## triclinic Cd3HgZn2Se6 (P1, triclinic)
HSE results
remark: doubtful: it includes the strain energy of another functional's geometry
energy of mixing from Cd2ZnSe3 and Hg2ZnSe3 in the Imm2 structure: 0.350 meV/atom